DFT results

formula & case & functional & remark & result \\
\hline
OH adsorbed on Rh(211) precovered with 1.7 hfac per nm² & 1.78 nm² cell, hfac: hexafluoroacetylacetonate & rev-vdW-DF2 & the layer has a lower arrangement that the search missed; the search may have missed a lower arrangement of the layer & net atoms-in-molecules (AIM) charge of the adsorbate -0.40 e; adsorption-induced work function shift Δφ -0.03 eV; wavenumber of the stiffest harmonic adsorbate mode 3576 cm^-1 \\
CO_ad on the CoAl(110) facet terminated by both Al and Co and already bearing Al(CH$_{3}$) at a surface density of 6.6 nm⁻² & 0.91 nm² cell & rev-vdW-DF2 & - & net atoms-in-molecules (AIM) charge of the adsorbate -0.40 e; adsorption-induced work function shift Δφ 0.07 eV; wavenumber of the stiffest harmonic adsorbate mode 1896 cm^-1 \\
COH adsorbed on Al-terminated D023-ZrAl$_{3}$(110) & - & rev-vdW-DF2 & - & net atoms-in-molecules (AIM) charge of the adsorbate -2.17 e; work-function difference between the surface with and without the adsorbate, one adsorbate per 1.47 nm² -0.10 eV; wavenumber of the stiffest harmonic adsorbate mode 3385 cm^-1 \\
SiOC(CH$_{3}$)(CHC(CH$_{3}$)(O)) on Ir(100) & - & rev-vdW-DF2 & - & net atoms-in-molecules (AIM) charge of the adsorbate 0.63 e; work-function difference between the surface with and without the adsorbate, one adsorbate per 1.19 nm² -1.29 eV; wavenumber of the stiffest harmonic adsorbate mode 3067 cm^-1 \\
SiBr$_{4}$ adsorbate on the silicon-terminated (110) face of Mo$_{3}$Si already covered by 11.8 additional silicon atoms per square nanometer & 1.35 nm² cell & rev-vdW-DF2 & - & net atoms-in-molecules (AIM) charge of the adsorbate -0.02 e; adsorption-induced work function shift Δφ -0.15 eV; wavenumber of the stiffest harmonic adsorbate mode 470 cm^-1 \\
NH2 adsorbed on AlN(10-10), with one NH2 on each top Al and one H on each top N & coverage 1.08 per nm², intact & r2SCAN+rVV10 & - & net QTAIM charge of the adsorbate -0.10 e; change in vacuum level on adsorption -0.11 eV; absolute value of the Hirshfeld magnetic moment on the adsorbate 0.83 Bohr magnetons \\
I-precovered (5.9 atoms/nm²), Si-terminated C54-TiSi$_{2}$(111) with adsorbed SiH$_{3}$CH$_{3}$ & 1.36 nm² cell & rev-vdW-DF2 & the layer has a lower arrangement that the search missed & net atoms-in-molecules (AIM) charge of the adsorbate -0.02 e; adsorption-induced work function shift Δφ -0.09 eV; wavenumber of the stiffest harmonic adsorbate mode 3024 cm^-1 \\
AlEt3 adsorbed on fluorinated β-Ga2O3(010), with 2.9 terminal F and 8.7 bridging F per nm² & coverage 0.73 per nm², intact & r2SCAN+rVV10 & partly dissociated, with a bond stretched by over 18%; the surface is metastable, as it has a lower form; at best metastable, as a reacted form is lower in r2SCAN+rVV10; a bond of the surface opens & net QTAIM charge of the adsorbate 0.55 e; change in vacuum level on adsorption -1.06 eV \\
AlCl3 adsorbed on Al/Ni-terminated NiAl(110) precovered with 8.5 CO per nm² & 0.94 nm² cell & rev-vdW-DF2 & - & net atoms-in-molecules (AIM) charge of the adsorbate 0.03 e; adsorption-induced work function shift Δφ 0.33 eV; wavenumber of the stiffest harmonic adsorbate mode 579 cm^-1 \\
HCHO adsorbed on Mo(110) precovered with 6.2 Br per nm² & 1.12 nm² cell & rev-vdW-DF2 & - & net atoms-in-molecules (AIM) charge of the adsorbate -0.93 e; adsorption-induced work function shift Δφ 0.05 eV; wavenumber of the stiffest harmonic adsorbate mode 2963 cm^-1 \\
SiH$_{3}$CH$_{3}$_ad on the CoSi(100) facet terminated by both Co and Si and already bearing CO at a surface density of 3.4 nm⁻² & 1.17 nm² cell & rev-vdW-DF2 & - & net atoms-in-molecules (AIM) charge of the adsorbate -0.09 e; adsorption-induced work function shift Δφ -0.38 eV; wavenumber of the stiffest harmonic adsorbate mode 3042 cm^-1 \\
Ru(Me-amd)2(CO)2 adsorbed on Ru(0001) precovered with 15.7 Zn per nm² & 1.59 nm² cell, Me-amd: N,N'-dimethylacetamidinate & rev-vdW-DF2 & - & net atoms-in-molecules (AIM) charge of the adsorbate -0.07 e; adsorption-induced work function shift Δφ -0.35 eV; wavenumber of the stiffest harmonic adsorbate mode 3046 cm^-1 \\
Si(OEt)4 adsorbed on Si0.5Ge0.5(100), with OH on each dimer's Si and H on its Ge, on alternate sides of the row & coverage 0.82 per nm², intact & r2SCAN+rVV10 & one random arrangement of the alloy & net QTAIM charge of the adsorbate 0.02 e; change in vacuum level on adsorption -0.44 eV \\
Cl* on Si-terminated IrSi(011), axes b < a < c, pre-covered by 4.4 PF$_{3}$*/nm² & 1.57 nm² cell & rev-vdW-DF2 & - & net atoms-in-molecules (AIM) charge of the adsorbate -0.69 e; adsorption-induced work function shift Δφ 0.08 eV; wavenumber of the stiffest harmonic adsorbate mode 319 cm^-1 \\
hydrogen adatom on Si-terminated MoSi$_{2}$(112) (tetragonal) bearing 6.5 preadsorbed CH$_{3}$ groups per square nanometre & 1.24 nm² cell & rev-vdW-DF2 & the surface itself rearranges; an adsorbed state may be short-lived; the layer has a lower arrangement that the search missed; may include a further rebuilding of the surface & net atoms-in-molecules (AIM) charge of the adsorbate -0.32 e; adsorption-induced work function shift Δφ -0.03 eV; wavenumber of the stiffest harmonic adsorbate mode 1786 cm^-1 \\
RuO4 adsorbed on bare MgO(100) & coverage 0.71 per nm², intact & r2SCAN+rVV10 & the gap nearly closes, so it's sensitive to the cell and method & net QTAIM charge of the adsorbate -0.41 e; change in vacuum level on adsorption 0.40 eV \\